{"formula": "InGaZnO₄ (amorphous)", "case": "O atom (bonded to 1 In, 2 Ga and 1 Zn at 1.90 to 2.20 Å), defect-free, melt-quenched sample 4", "xc": "HSE06 on r²SCAN geometries", "remark": "such values missed their lab check; a learned potential made the glass", "nuclear quadrupole coupling constant C_Q of ¹⁷O [MHz]": -2.49}